Simulation summary

## Ba2OHI (C2/m, No. 12), (100)-oriented surface, slab thickness = 6.1 Å
DFT-PBEsol results
conduction band minimum below the vacuum level: 1.8 eV

## Ga3AlN4 (I-42m), neutral Ga vacancy (site 2 of 2), 32-atom cell
DD-r2SCANH results
calculated widest DOS gap near the Fermi level E_F: 1.823 eV
calculated gap between the highest occupied and lowest unoccupied levels: 0.000 eV
experiment: Al0.25Ga0.75N (alloy): optical gap 4.2 eV (film, nanostructure, 10 K, approximate absorption edge, waveguide layer in GaN quantum dot heterostructure, photoluminescence excitation)

## Hf2Zr2NbS10 (P3m1, No. 156), neutral zirconium vacancy (site 1 of 2), pure-element reservoirs, 45-atom supercell
rVV10 results
remark: doubtful: the cells may differ in a second way, such as a distortion that only some of them made, so their differences needn't come from the stated change
energy of formation: 7.4 eV

## MgYPd (P-62m), Ag substituting for Mg, 1 in 9
DFT (r2SCAN) results
D(E) averaged from about 0.4 eV below to about 0.4 eV above E_F: 0.693 states/eV per atom

## WSi4C5 (P3m1, No. 156), gallium at the silicon position (site 2 of 4), 1 in every 16 substituted
hybrid DFT (HSE06) results
D(E) averaged from about 0.4 eV below to about 0.4 eV above E_F: 0.119 states/eV per atom

## Ca3MgN (Pm-3m, No. 221)
TM results
D(E) averaged from about 0.4 eV below to about 0.4 eV above E_F: 0.688 states/eV per atom

## Ba3NiO5 (I4/mcm, No. 140), fluorine at the oxygen position (next to 6 Ba), 1 in every 20 substituted
DFT (r2SCAN) results
D(E) averaged from about 0.4 eV below to about 0.4 eV above E_F: 0.363 states/eV per atom
spin polarization near the Fermi level: -59.41 %
M_tot per cell: 15 μB
largest atomic spin magnetic moment: 1.960 μB

## Sc4InBiN2 (P-6m2, No. 187), (11-20)-oriented surface, slab thickness = 8.2 Å
DFT (r2SCAN) results
work function φ: 3.4 eV

## SiTe (silicon monotelluride), 2D sheet
mTASK results
conduction band minimum below the vacuum level: 3.1 eV

## ordered YTlS0.5Se1.5 (P3m1, No. 156), neutral yttrium vacancy (next to 6 Se), 32 atoms per supercell
DFT (LDA) results
calculated widest DOS gap near the Fermi level E_F: 1.018 eV
calculated gap between the highest occupied and lowest unoccupied levels: 0.000 eV

## Sc6CuSe2 (P-62m, No. 189)
DFT-PBEsol results
single-crystal elastic constant C33: 126.2 GPa
single-crystal elastic constant C44: 62.71 GPa
Γ-point frequency of the computational cell's topmost phonon branch: 251.8 1/cm
polycrystalline Poisson's ratio ν (Hill average): 0.255
longitudinal wave speed c_L in a polycrystal: 5.580 km s⁻¹
transverse elastic wave velocity in the polycrystal: 3.199 km s⁻¹

## PbCo2F6 (P-31m), neutral F vacancy, 27-atom cell
DFT (r2SCAN) results
average outward displacement of the defect's nearest neighbors: -0.296 Å
maximum host-atom displacement: 0.474 Å

## orthorhombic silver indium selenide, (100)-oriented surface, slab thickness = 3.7 Å
DFT-PBEsol results
IP: 5.6 eV

## PbSe2 (lead diselenide) (Pa-3, No. 205)
hybrid DFT (HSE06) results
calculated minimum direct energy gap: 1.218 eV

## MgRuAs (P4/nmm, No. 129)
HISS results
D(E) averaged from about 0.4 eV below to about 0.4 eV above E_F: 0.377 states/eV per atom

## A15 Ta3Au, niobium at the gold position, 1 in every 8 substituted
DFT (r2SCAN) results
substitutional energy: -0.6 eV

## Au6Ag2Zn3 (C2/m)
vdW-DF2 results
D(E) averaged from about 0.4 eV below to about 0.4 eV above E_F: 0.260 states/eV per atom

## Ir6NiGa5 (Immm, No. 71), (001)-oriented surface, slab thickness = 19.1 Å
DFT-PBEsol results
work function φ: 5.1 eV

## Ba3Ti2SnO9 (Cmm2, No. 35), neutral tin-on-titanium antisite, pure-element reservoirs, 30-atom supercell
hybrid DFT (HSE06) results
energy of formation: 5.0 eV

## BaSi7P10 (P1), Se substituting for P (site 4 of 10), 5% Se
DFT (r2SCAN) results
unit cell dimension a: 6.201 Å
b-axis lattice constant: 8.130 Å
unit cell dimension c: 8.215 Å
avg. dopant–NN distance (3 neighbors): 2.393 Å
relative variation of the volume per atom: -0.036 %

## Mg2Pd5Ag4Au (Cm, No. 8)
SevenNet-l3i5 (machine-learned potential) results
transverse elastic wave velocity in the polycrystal: 1.803 km s⁻¹
Debye temperature derived from elastic moduli: 236.3 K

## UTi2O6 (C2/m, No. 12), (110)-oriented surface, slab thickness = 6.8 Å
DFT (r2SCAN) results
conduction band minimum below the vacuum level: 3.9 eV

## ErAgTe2 (P-42_1m, No. 113), (100)-oriented surface, slab thickness = 3.5 Å
hybrid DFT (HSE06) results
remark: doubtful: it includes the strain energy of another functional's geometry
surface energy γ: 0.5 J/m^2

## Cu2ZnAsS4 (I-42m, No. 121), phosphorus at the sulfur position, 1 in every 16 substituted
DFT-PBEsol results
D(E) averaged from about 0.4 eV below to about 0.4 eV above E_F: 0.298 states/eV per atom